Within ωB97M-V/SMD//B3LYP-D4, intermediate no. 3 in the aqueous HF reaction that cleaves the Si-N bond of Si(NHSiH3)F2-NHSiH3, a silicon-nitride cluster model (3 further explicit waters, etchant at 1 mol/L, associative path; at this point: adduct) is found to have a Si-N Wiberg bond order (bond to the leaving group) of 0.44, an intrinsic atomic orbital charge on the central Si of 1.90 e, an intrinsic atomic orbital charge on the leaving N of -0.93 e and a Si-O Wiberg bond order (new bond) of 0.41. the third intermediate in the aqueous cleavage of the Si-N bond of Si(OH)F2-NHSiH3 (a cluster model of silicon nitride) by HF2⁻ with NH4⁺ (3 further explicit waters, etchant at 1 mol/L, its parts already together, associative path; at this point: adduct) was studied in ωB97M-V/SMD//B3LYP-D4, where its Si-N Wiberg bond order (bond to the leaving group) equals 0.44, its intrinsic atomic orbital charge on the central Si equals 1.93 e and its intrinsic atomic orbital charge on the leaving N equals -0.93 e. Within ωB97M-V/SMD//B3LYP-D4, the intermediate in the aqueous cleavage of the Si-N bond of Si(OH)3-NHSi(OH)3 (a cluster model of silicon nitride) by two HF (3 further explicit waters, etchant at 1 mol/L, its parts already together, associative path; at this point: adduct) is found to have a Si-N Wiberg bond order (bond to the leaving group) of 0.37, an intrinsic atomic orbital charge on the central Si of 1.90 e, an intrinsic atomic orbital charge on the leaving N of -0.98 e and a Si-F Wiberg bond order (new bond) of 0.53. Within ωB97M-V/SMD//B3LYP-D4, TS3 for Si–N cleavage in SiF3-NHSiH3 (Si3N4 cluster model) by HF2⁻ in water (6 further explicit waters, etchant at 1 mol/L, associative path; at this point: 2 H transfers) is found to have a Si-N Wiberg bond order (bond to the leaving group) of 0.62, an intrinsic atomic orbital charge on the central Si of 1.97 e and an intrinsic atomic orbital charge on the leaving N of -1.08 e. Within ωB97M-V/SMD//B3LYP-D4, the second intermediate in the aqueous cleavage of the Si-N bond of Si(NH2)3-NHBH2 (a cluster model of SiBN) by water (helped by H3PO4) (3 further explicit waters, etchant at 1 mol/L, associative path; at this point: adduct) is found to have a Si-N Wiberg bond order (bond to the leaving group) of 0.67, an intrinsic atomic orbital charge on the central Si of 1.76 e, an intrinsic atomic orbital charge on the leaving N of -0.95 e and a Si-O Wiberg bond order (new bond) of 0.75. Within ωB97M-V/SMD//B3LYP-D4, the first transition state for cleavage of the Si-N bond in the silicon nitride cluster model Si(NHSiH3)(NH2)2-NH2 by aqueous H2PO4⁻ (3 further explicit waters, etchant at 1 mol/L, associative path; at this point: Si-O forms) is found to have a Si-N Wiberg bond order (bond to the leaving group) of 0.53, an intrinsic atomic orbital charge on the central Si of 1.74 e, an intrinsic atomic orbital charge on the leaving N of -0.79 e and a Si-O Wiberg bond order (forming bond) of 0.17. Within ωB97M-V/SMD//B3LYP-D4, TS1 for hydrolysis of the Si-N bond by water in the silicon nitride cluster SiF3-NHSiH3, aqueous (1 further explicit water, in pure water, associative path; at this point: Si-O forms) is found to have a Si-N Wiberg bond order (bond to the leaving group) of 0.87, an intrinsic atomic orbital charge on the central Si of 2.06 e, an intrinsic atomic orbital charge on the leaving N of -1.22 e and a Si-O Wiberg bond order (forming bond) of 0.05. the second transition state in the aqueous cleavage of the Si-N bond of Si(OH)3-NH2 (a cluster model of silicon nitride) by F⁻ (6 further explicit waters, etchant at 1 mol/L, associative path; at this point: Si-N breaks) was studied in ωB97M-V/SMD//B3LYP-D4, where its Si-N Wiberg bond order (bond to the leaving group) equals 0.25, its intrinsic atomic orbital charge on the central Si equals 1.87 e and its intrinsic atomic orbital charge on the leaving N equals -0.80 e. the third transition state in the aqueous cleavage of the Si-N bond of Si(NH2)3-NH2 (a cluster model of silicon nitride) by H2F3⁻ (3 further explicit waters, etchant at 1 mol/L, associative path; at this point: Si-N breaks) was studied in ωB97M-V/SMD//B3LYP-D4, where its Si-N Wiberg bond order (bond to the leaving group) equals 0.04, its intrinsic atomic orbital charge on the central Si equals 1.89 e and its intrinsic atomic orbital charge on the leaving N equals -0.88 e. Within ωB97M-V/SMD//B3LYP-D4, the fourth transition state in the aqueous cleavage of the Si-N bond of Si(NH2)F2-N(SiH3)2 (a cluster model of silicon nitride) by F⁻ with NH4⁺ (3 further explicit waters, etchant at 1 mol/L, its parts already together, associative path; at this point: H transfer) is found to have a Si-N Wiberg bond order (bond to the leaving group) of 0.51, an intrinsic atomic orbital charge on the central Si of 1.89 e and an intrinsic atomic orbital charge on the leaving N of -1.19 e. the third transition state in the aqueous cleavage of the Si-N bond of SiF3-N(SiH3)2 (a cluster model of silicon nitride) by acid hydrolysis with H3O⁺ (4 further explicit waters, etchant at 1 mol/L, associative path; at this point: Si-N breaks) was studied in ωB97M-V/SMD//B3LYP-D4, where its Si-N Wiberg bond order (bond to the leaving group) equals 0.15, its intrinsic atomic orbital charge on the central Si equals 2.07 e and its intrinsic atomic orbital charge on the leaving N equals -1.15 e. Within ωB97M-V/SMD//B3LYP-D4, the third transition state in the aqueous cleavage of the Si-N bond of SiF3-N(SiH3)2 (a cluster model of silicon nitride) by H3PO4 (6 further explicit waters, etchant at 1 mol/L, associative path; at this point: Si-N breaks) is found to have a Si-N Wiberg bond order (bond to the leaving group) of 0.21, an intrinsic atomic orbital charge on the central Si of 2.06 e and an intrinsic atomic orbital charge on the leaving N of -1.15 e. Within ωB97M-V/SMD//B3LYP-D4, the fourth transition state in the aqueous cleavage of the Si-N bond of Si(NH2)2(OH)-NH2 (a cluster model of silicon nitride) by HF with H3PO4 (3 further explicit waters, etchant at 1 mol/L, its parts already together, associative path; at this point: Si-O forms) is found to have a Si-N Wiberg bond order (bond to the leaving group) of 0.56, an intrinsic atomic orbital charge on the central Si of 1.89 e, an intrinsic atomic orbital charge on the leaving N of -0.80 e and a Si-O Wiberg bond order (forming bond) of 0.03. Within ωB97M-V/SMD//B3LYP-D4, the intermediate in the aqueous cleavage of the Si-N bond of Si(NHSiH3)(OH)2-NHSiH3 (a cluster model of silicon nitride) by HF with HCl (3 further explicit waters, etchant at 1 mol/L, its parts already together, associative path; at this point: adduct) is found to have a Si-N Wiberg bond order (bond to the leaving group) of 0.41, an intrinsic atomic orbital charge on the central Si of 1.84 e, an intrinsic atomic orbital charge on the leaving N of -0.94 e and a Si-F Wiberg bond order (new bond) of 0.49. the second intermediate in the aqueous cleavage of the Si-N bond of Si(NH2)3-N(SiH3)2 (a cluster model of silicon nitride) by H2O2 (keeping its O-O bond) (3 further explicit waters, etchant at 1 mol/L, associative path; at this point: adduct) was studied in ωB97M-V/SMD//B3LYP-D4, where its Si-N Wiberg bond order (bond to the leaving group) equals 0.65, its intrinsic atomic orbital charge on the central Si equals 1.72 e, its intrinsic atomic orbital charge on the leaving N equals -1.34 e and its Si-O Wiberg bond order (new bond) equals 0.71. the third intermediate in the aqueous cleavage of the Si-N bond of SiF3-NHSi(OH)3 (a cluster model of silicon nitride) by acid hydrolysis with H3O⁺ (3 further explicit waters, etchant at 1 mol/L, associative path; at this point: adduct) was studied in ωB97M-V/SMD//B3LYP-D4, where its Si-N Wiberg bond order (bond to the leaving group) equals 0.44, its intrinsic atomic orbital charge on the central Si equals 2.03 e, its intrinsic atomic orbital charge on the leaving N equals -0.97 e and its Si-O Wiberg bond order (new bond) equals 0.70. Within ωB97M-V/SMD//B3LYP-D4, intermediate no. 3 in the hydrolytic cleavage, with NH3 assistance, of the Si-N bond of Si(NH2)2F-N(SiH3)2, a silicon-nitride cluster model, in water (3 further explicit waters, etchant at 1 mol/L, associative path; at this point: adduct) is found to have a Si-N Wiberg bond order (bond to the leaving group) of 0.66, an intrinsic atomic orbital charge on the central Si of 1.80 e, an intrinsic atomic orbital charge on the leaving N of -1.34 e and a Si-O Wiberg bond order (new bond) of 0.71. the third transition state in the aqueous cleavage of the Si-N bond of Si(OH)F2-NHSiH3 (a cluster model of silicon nitride) by F⁻ with NH4⁺ (3 further explicit waters, etchant at 1 mol/L, its parts already together, associative path; at this point: H transfer) was studied in ωB97M-V/SMD//B3LYP-D4, where its Si-N Wiberg bond order (bond to the leaving group) equals 0.43, its intrinsic atomic orbital charge on the central Si equals 1.98 e and its intrinsic atomic orbital charge on the leaving N equals -0.95 e. the third intermediate in the aqueous cleavage of the Si-N bond of SiF3-NHSi(CH3)3 (a cluster model of SiCN) by OH⁻ (3 further explicit waters, etchant at 1 mol/L, associative path; at this point: adduct) was studied in ωB97M-V/SMD//B3LYP-D4, where its Si-N Wiberg bond order (bond to the leaving group) equals 0.40, its intrinsic atomic orbital charge on the central Si equals 1.95 e, its intrinsic atomic orbital charge on the leaving N equals -0.93 e and its Si-O Wiberg bond order (new bond) equals 0.90. the first intermediate in the aqueous cleavage of the Si-N bond of Si(NH2)F2-N(SiH3)2 (a cluster model of silicon nitride) by two HF (3 further explicit waters, etchant at 1 mol/L, its parts already together, associative path; at this point: adduct) was studied in ωB97M-V/SMD//B3LYP-D4, where its Si-N Wiberg bond order (bond to the leaving group) equals 0.78, its intrinsic atomic orbital charge on the central Si equals 1.95 e and its intrinsic atomic orbital charge on the leaving N equals -1.32 e. the second intermediate of the SiF3–NHSiH3 cluster (modelling silicon nitride) during acid hydrolysis of its Si–N bond with H3O⁺ in water (2 further explicit waters, etchant at 1 mol/L, associative path; at this point: adduct) was studied in ωB97M-V/SMD//B3LYP-D4, where its Si-N Wiberg bond order (bond to the leaving group) equals 0.47, its intrinsic atomic orbital charge on the central Si equals 2.04 e, its intrinsic atomic orbital charge on the leaving N equals -0.95 e and its Si-O Wiberg bond order (new bond) equals 0.62. Within ωB97M-V/SMD//B3LYP-D4, the fourth transition state (TS4) of water attack on the Si-N bond of the SiCN model cluster SiF3-NHCH3 in aqueous solution (3 further explicit waters, in pure water, associative path; at this point: Si-N breaks) is found to have a Si-N Wiberg bond order (bond to the leaving group) of 0.09, an intrinsic atomic orbital charge on the central Si of 2.08 e and an intrinsic atomic orbital charge on the leaving N of -0.68 e. the second transition state in the aqueous cleavage of the Si-N bond of Si(OSi(OH)3)(OH)2-NHSiH3 (a cluster model of nitride with silica on it) by two HF (3 further explicit waters, etchant at 1 mol/L, its parts already together, associative path; at this point: Si-N breaks) was studied in ωB97M-V/SMD//B3LYP-D4, where its Si-N Wiberg bond order (bond to the leaving group) equals 0.23, its intrinsic atomic orbital charge on the central Si equals 1.94 e and its intrinsic atomic orbital charge on the leaving N equals -0.97 e. Within ωB97M-V/SMD//B3LYP-D4, TS2 for cleavage of the Si–N bond of SiF3–N(SiH3)2 (silicon nitride cluster model) by aqueous HF (no further explicit waters, etchant at 1 mol/L, associative path; at this point: Si-N breaks) is found to have a Si-N Wiberg bond order (bond to the leaving group) of 0.10, an intrinsic atomic orbital charge on the central Si of 2.17 e and an intrinsic atomic orbital charge on the leaving N of -1.17 e.